Calculated properties

| Crystal | Space group | Case | Method | Remark | Calculated direct band gap [eV] |
|---|---|---|---|---|---|
| stannite silver zinc tin sulfide | - | biaxially strained by +1% in the (110) plane | vdW-DF3-opt1 | doubtful: the gap is so narrow that the bands may be crossed or inverted | 0.057 |
| ScBa2O3F | P4/nmm, no. 129 | in the unit cell of Ba2YO3F | PBEsol | - | 3.974 |